1. Sc₂ZnSb₄ [P4̄m2, tetragonal]: PBEsol calculated electronic band gap 0.00 eV
2. Ta3NbO10 [Cm]: r2SCAN+rVV10 calculated electronic band gap 2.39 eV
3. Cs₂ZnSi [Cmcm, orthorhombic]: HSE06 calculated electronic band gap 0.97 eV
4. La2CoSiGe [Cm], -0.8% uniaxial strain along [100]: N12 calculated electronic band gap 0.00 eV
5. TaCo₃ [Pmmn, orthorhombic]: r2SCAN+SOC calculated electronic band gap 0.00 eV
6. MoSe₂ [R3̄m, rhombohedral], lattice fixed to that of SnSe₂: r2SCAN+rVV10 (remark: doubtful: the cell isn't fully relaxed) calculated electronic band gap 0.00 eV; vs experiment: unstrained MoSe2 (2H, P63/mmc): band gap 1.1 eV (indirect, bulk)
7. Be₂Zn₃Se₅ [R3m, rhombohedral]: r2SCAN+D4 calculated electronic band gap 2.55 eV
8. ordered Hg₀.₅Zn₀.₅S₀.₇₅Te₀.₂₅ [Cm, monoclinic]: HSE12s calculated electronic band gap 1.06 eV
9. Fe5Ni6Al [Immm], +0.75% uniaxial strain along [001]: HSE06 calculated electronic band gap 0.00 eV
10. CS₂ [Cmce, orthorhombic]: r2SCAN+rVV10 calculated electronic band gap 2.98 eV
11. TaRuCu3Pt [Cm], Cm order with 42% unlike pairs: BLYP calculated electronic band gap 0.00 eV
12. BaMg₂GaO₄F [I4/mcm, tetragonal]: HSE06 calculated electronic band gap 4.91 eV
13. MgZrHg [P4/nmm]: PBEsol calculated electronic band gap 0.00 eV
14. La5AgS8 [I-4]: M05-2X calculated electronic band gap 4.79 eV
15. ordered LaGaZn₀.₅Cd₀.₅ [P3̄m1, trigonal]: HSE06 calculated electronic band gap 0.00 eV
16. TiCo₄Ge₃ [I4/mmm, tetragonal], under 9 GPa: PBEsol calculated electronic band gap 0.00 eV